Formula & Symmetry & Case & Method & Remark & Quadrupolar coupling constant of ⁹¹Zr [MHz] & net unpaired spin inside the atomic Voronoi polyhedron [electrons] \\
\hline
monoclinic zirconia & P2₁/c & Al_{Zr}, charge 0, spin 1/2, about C1 symmetry, nucleus: Zr with 7 O at 2.05 to 2.32 Å, 2.32 Å from the atom with the most spin & DD-PBE0 on HSE06 geometries & a lower, rearranged state exists & -38.3 & -0.011 \\